Computed values

Al3AsSb2 (P3m1) (+1.5% shear deformation between [0001] and [1-100]) was studied in GGA-PBEsol, where its mean nearest-neighbour distance equals 2.561 Å, its d_min(As–first shell) equals 2.468 Å and its maximum distance from As to its first-shell neighbors equals 2.557 Å.
ordered Sc0.5In0.5N (R-3m) (+3% [0001] uniaxial strain, lateral dimensions fixed) was studied in GGA-PBE, where its mean nearest-neighbour distance equals 2.307 Å, its d_min(In–first shell) equals 2.372 Å and its maximum distance from In to its first-shell neighbors equals 2.372 Å.
Ba2O9SrTi3 (Amm2) ((001)-plane biaxial strain: -0.8%) was studied in GGA-PBEsol (remark: doubtful: the cell may not be fully relaxed), where its mean nearest-neighbour distance equals 2.066 Å, its d_min(Ti–first shell) equals 1.873 Å and its maximum distance from Ti to its first-shell neighbors equals 2.109 Å.
ordered In0.5Ga0.5S (P-6m2) (-3.6% [0001] uniaxial strain, lateral dimensions fixed) was studied in PBE+D3(BJ), where its mean nearest-neighbour distance equals 2.435 Å, its d_min(Ga–first shell) equals 2.376 Å and its maximum distance from Ga to its first-shell neighbors equals 2.433 Å.
lead titanate (PbTiO3) (Amm2) (same cell size and shape as PbZrO3) was studied in r²SCAN, where its mean nearest-neighbour distance equals 1.973 Å and its mean bond length between the Ti site and its 6 nearest neighbours equals 2.119 Å.
AlGaO6Sc2 (Cm) (same cell size and shape as In2GaAlO6) was studied in LDA, where its mean nearest-neighbour distance equals 1.917 Å and its mean first-shell distance at the Sc site equals 2.128 Å.
GePdPt3Si3 (Pm) (under biaxial strain of +3% in the (100) plane, other dimensions fixed) was studied in r²SCAN, where its mean nearest-neighbour distance equals 2.448 Å, its d_min(Si–first shell) equals 2.409 Å and its maximum distance from Si to its first-shell neighbors equals 3.010 Å.
Within r²SCAN, a sheet of PdTe2 (+2% biaxial strain in its plane) is found to have a mean nearest-neighbour distance of 2.624 Å, a geometric thickness (center to center of the outermost atoms) of 1.574 Å, a d_min(Te–first shell) of 2.624 Å and a maximum distance from Te to its first-shell neighbors of 2.797 Å.
Rb3As5O9 (P31m) (on the lattice of Cs3As5O9) was studied in GGA-PBEsol, where its mean nearest-neighbour distance equals 1.943 Å and its mean bond length between the Rb site and its 7 nearest neighbours equals 3.141 Å.
Within GGA-PBE, GaN3Sc2 (P-3m1) (same cell size and shape as Sc2InN3) is found to have a mean nearest-neighbour distance of 2.282 Å and a mean bond length between the Ga site and its 6 nearest neighbours of 2.260 Å.
Within GGA-PBEsol, Ag3I2Na3O2 (P-4m2) (under biaxial strain of +2% in the (001) plane, other dimensions fixed) is found to have a mean nearest-neighbour distance of 2.473 Å, a d_min(Ag–first shell) of 2.172 Å and a maximum distance from Ag to its first-shell neighbors of 2.373 Å.
Within GGA-PBE, a sheet of Ti2SSe2Te is found to have a mean nearest-neighbour distance of 2.528 Å, a geometric thickness (center to center of the outermost atoms) of 3.442 Å, a cell parameter a of 3.507 Å, a unit-cell parameter b of 6.193 Å and a mean bond length between the Ti site and its 6 nearest neighbours of 2.586 Å.
copper indium diselenide (CuInSe2) (I-42d) (same cell size and shape as CuGaSe2) was studied in r²SCAN, where its mean nearest-neighbour distance equals 2.372 Å and its mean bond length between the In site and its 4 nearest neighbours equals 2.534 Å.
A sheet of CHgSeSi (strained +1.5% along both in-plane axes) was studied in GGA-PBE, where its mean nearest-neighbour distance equals 2.098 Å, its geometric thickness (center to center of the outermost atoms) equals 3.251 Å, its d_min(Hg–first shell) equals 2.273 Å and its maximum distance from Hg to its first-shell neighbors equals 2.273 Å.
Within r²SCAN, HfNiRu2Si4 (Pm) (+1% [001] uniaxial strain, lateral dimensions fixed) is found to have a mean nearest-neighbour distance of 2.365 Å, a d_min(Ru–first shell) of 2.440 Å and a maximum distance from Ru to its first-shell neighbors of 3.074 Å.
Within GGA-PBEsol, Ge2NiPt3Si2 (Pm) (under biaxial strain of +3% in the (001) plane, other dimensions fixed) is found to have a mean nearest-neighbour distance of 2.437 Å, a d_min(Pt–first shell) of 2.453 Å and a maximum distance from Pt to its first-shell neighbors of 3.130 Å.